CsKWF6 in P4/nmm, tetragonal; DFT-LDA; calculated band gap Eg: 0.0 eV
Sr2RuNbO6 in I4/m, tetragonal, -4.5% biaxial strain in the (001) plane, other dimensions held; GGA-PBE; density of electronic states g(E) within roughly 0.2 eV on either side of the Fermi level: 0.302 states/eV per atom; spin polarization near the Fermi level: -84.57 %; maximum local spin moment: 0.754 μB; mean in-plane stress σ∥ (positive = tensile): -21.21 GPa